Experiment gives Al2O3 (corundum (α), R-3c) a formation enthalpy of -399.09 kcal/mol (298 K). When Al2O3 (#87) is calculated with r2SCAN meta-GGA, the E_f is -3.13 eV/atom.
We ran DFT (PBEsol) on Pt2PdGa (#139) and found that its V/N is 14.6 A^3/atom.